Simulation summary

compound	functional	remark	reaction energy at infinite separation of the adsorbed species [eV]
CH3CH2CHCH2* dissociation to CH3CHCHCH2* + H* at the (100) surface of iridium	optB88-vdW//rev-vdW-DF2	not checked against measurements	-0.55